| formula | symmetry | system | functional | remark | result |
|---|---|---|---|---|---|
| α-quartz SiO$_2$ | P3$_2$21, no. 154 | nearest-neighbor N$_{\mathrm{O}}$–Mg$_{\mathrm{Si}}$ pair, ground-state structure at each charge state q | HSE06 | the supercell may bias an open shell's anisotropy; depends on the cell's size; not checked against measurements | slope of the formation energy with tensile biaxial strain in the (001) plane (charge +1, Fermi level at the valence band top) -1 meV/%; slope of the formation energy with tensile strain under uniaxial stress along [100] (charge +1, Fermi level at the valence band top, minimum over orientations) -12 meV/%; slope of the formation energy with tensile strain under uniaxial stress along [100] (charge +1, Fermi level at the valence band top, maximum over orientations) 9 meV/% |
| alpha-Al$_2$O$_3$ | R-3c, no. 167 | Ir$_{\mathrm{i}}$, ground-state structure at each charge state q | r2SCAN | the supercell may bias an open shell's anisotropy; not checked against measurements | slope of the formation energy with tensile biaxial strain in the (001) plane (charge +2, Fermi level at the valence band top) -243 meV/%; slope of the formation energy with tensile strain under uniaxial stress along [100] (charge +2, Fermi level at the valence band top, minimum over orientations) -113 meV/%; slope of the formation energy with tensile strain under uniaxial stress along [100] (charge +2, Fermi level at the valence band top, maximum over orientations) -67 meV/% |
| rutile SnO2 | P42/mnm | Sc on Sn's site, in its lowest form at each charge | HSEsol | the supercell may bias an open shell's anisotropy; not checked against measurements | slope of the formation energy with tensile biaxial strain in the (001) plane (charge 0) -52 meV/%; slope of the formation energy with tensile strain under uniaxial stress along [100] (charge 0) -10 meV/% |
| ordered Hf$_{0.5}$Zr$_{0.5}$O$_2$ | Pc, no. 7 | nearest-neighbor V$_{\mathrm{O}}$–La$_{\mathrm{Zr}}$ pair, ordered alloy, ground-state structure in each charge state | r2SCAN | the supercell may bias an open shell's anisotropy; not checked against measurements | slope of the formation energy with tensile biaxial strain in the (001) plane (charge 0) -131 meV/%; slope of the formation energy with tensile strain under uniaxial stress along [100] (charge 0) -40 meV/% |
| polar orthorhombic HfO$_2$ | Pca2$_1$, no. 29 | nearest-neighbor Ta$_{\mathrm{Hf}}$–Mg$_{\mathrm{Hf}}$ pair, ground-state structure at each charge state q | HSE06 | the supercell may bias an open shell's anisotropy; not checked against measurements | slope of the formation energy with tensile biaxial strain in the (001) plane (charge -2, Fermi level at the valence band top) 3 meV/%; slope of the formation energy with tensile strain under uniaxial stress along [100] (charge -2, Fermi level at the valence band top) 46 meV/% |
| cubic Y$_2$O$_3$ | - | nearest-neighbor F$_{\mathrm{O}}$–Ca$_{\mathrm{Y}}$ pair, ground-state structure at each charge state q | HSEsol | the supercell may bias an open shell's anisotropy; not checked against measurements | slope of the formation energy with tensile biaxial strain in the (001) plane (charge -1, Fermi level at the valence band top, minimum over orientations) -52 meV/%; slope of the formation energy with tensile biaxial strain in the (001) plane (charge -1, Fermi level at the valence band top, maximum over orientations) -38 meV/%; slope of the formation energy with tensile strain under uniaxial stress along [110] (charge -1, Fermi level at the valence band top, minimum over orientations) -30 meV/%; slope of the formation energy with tensile strain under uniaxial stress along [110] (charge -1, Fermi level at the valence band top, maximum over orientations) -8 meV/% |
| hexagonal GeO$_2$ | - | nearest-neighbor V$_{\mathrm{Ge}}$–Hf$_{\mathrm{Ge}}$ pair, ground-state structure at each charge state q | r2SCAN | the supercell may bias an open shell's anisotropy; depends on the cell's size; not checked against measurements | slope of the formation energy with tensile biaxial strain in the (001) plane (charge -1, Fermi level at the valence band top) -52 meV/%; slope of the formation energy with tensile strain under uniaxial stress along [100] (charge -1, Fermi level at the valence band top, minimum over orientations) -113 meV/%; slope of the formation energy with tensile strain under uniaxial stress along [100] (charge -1, Fermi level at the valence band top, maximum over orientations) 80 meV/% |
| rhombohedral LaAlO$_3$ | R-3c, no. 167 | nearest-neighbor Si$_{\mathrm{Al}}$–Mg$_{\mathrm{Al}}$ pair, ground-state structure at each charge state q | HSEsol | rough, as the host's stress is far from linear; the supercell may bias an open shell's anisotropy; not checked against measurements | slope of the formation energy with tensile biaxial strain in the (001) plane (charge +2, Fermi level at the valence band top) -159 meV/%; slope of the formation energy with tensile strain under uniaxial stress along [100] (charge +2, Fermi level at the valence band top, minimum over orientations) -39 meV/%; slope of the formation energy with tensile strain under uniaxial stress along [100] (charge +2, Fermi level at the valence band top, maximum over orientations) -13 meV/% |
| sinoite (Si$_2$N$_2$O) | - | nearest-neighbor P$_{\mathrm{Si}}$–F$_{\mathrm{O}}$ pair, ground-state structure at each charge state q | r2SCAN | the supercell may bias an open shell's anisotropy; not checked against measurements | slope of the formation energy with tensile biaxial strain in the (001) plane (charge +1, Fermi level at the valence band top) -74 meV/%; slope of the formation energy with tensile strain under uniaxial stress along [100] (charge +1, Fermi level at the valence band top) -10 meV/% |
| β-Si3N4 | P63/m | Si on N's site next to Ti on Si's site, in its lowest form at each charge | HSE06 | the supercell may bias an open shell's anisotropy; not checked against measurements | slope of the formation energy with tensile biaxial strain in the (001) plane (charge 0) -322 meV/%; slope of the formation energy with tensile strain under uniaxial stress along [100] (charge 0, minimum over orientations) -120 meV/%; slope of the formation energy with tensile strain under uniaxial stress along [100] (charge 0, maximum over orientations) -79 meV/% |
| cuprite Cu$_2$O | - | nearest-neighbor Cl$_{\mathrm{O}}$–Cl$_{\mathrm{O}}$ pair, ground-state structure at each charge state q | r2SCAN | the supercell may bias an open shell's anisotropy; not checked against measurements | slope of the formation energy with tensile biaxial strain in the (001) plane (charge -1, Fermi level at the valence band top, minimum over orientations) 6 meV/%; slope of the formation energy with tensile biaxial strain in the (001) plane (charge -1, Fermi level at the valence band top, maximum over orientations) 39 meV/%; slope of the formation energy with tensile strain under uniaxial stress along [110] (charge -1, Fermi level at the valence band top, minimum over orientations) -44 meV/%; slope of the formation energy with tensile strain under uniaxial stress along [110] (charge -1, Fermi level at the valence band top, maximum over orientations) 60 meV/% |